| formula | system | theory | remark | result |
|---|---|---|---|---|
| reaction Cu(hfac)2* → Cu(hfac)* + hfac* on Al-terminated θ-CuAl2(001) precovered with 2.7 CH3 per nm² | 1.83 nm² cell, hfac: hexafluoroacetylacetonate | rev-vdW-DF2 | the saddle has no imaginary mode on a rigid slab; the surface itself rearranges | Cu–O distance in the transition state, breaking bond 2.86 Å; q_ads(TS), net Bader charge -5.11 e; ZPE correction to Ea,fwd -0.01 eV |
| reaction Cu(acac)* → Cu* + acac* on Cu(111) | acac: acetylacetonate | rev-vdW-DF2 | - | Cu–O distance in the transition state, breaking bond 2.54 Å; imaginary frequency of the transition state (magnitude, rigid slab) 50 cm⁻¹; q_ads(TS), net Bader charge -0.63 e; ZPE correction to Ea,fwd -0.04 eV |